DFT results

Task: estimate the AM05 result for orthorhombic CoCuGeSi [Pmc21].
Answer: density of states within about 0.2 eV of the Fermi level 0.309 states/eV per atom

Q: What does DFT-r2SCAN give for trigonal VWCO [P3m1]?
A: The density of states within about 0.2 eV of the Fermi level is 0.803 states/eV per atom and the mean Fermi velocity is 2.067 10⁵ m/s.

Q: What does DFT-PBEsol give for Mo2GaC MAX phase [P63/mmc] (+0.75% biaxial strain in the (0001) plane)?
A: The density of states within about 0.2 eV of the Fermi level is 0.564 states/eV per atom, the energy relative to the unstrained cell is 0.701 meV/atom and the mean in-plane stress, positive in tension is 1.446 GPa.

Task: estimate the DFT-PBE result for hexagonal ZrMoN2 [P-6m2] (under 10 GPa).
Answer: density of states within about 0.2 eV of the Fermi level 0.522 states/eV per atom and mean Fermi velocity 2.707 10⁵ m/s